Calculated properties

Compound & Functional & Remark & ΔE_seg (reference: most stable solute site in bulk Au, negative = segregation favored) [eV] \\
\hline
Ge diffusion within the Σ5 symmetric tilt grain boundary with (310) boundary plane and [001] tilt axis in fcc Au & RPBE & the same calculation in r2SCAN missed its lab check; may depend on the cell's width & -0.46 \\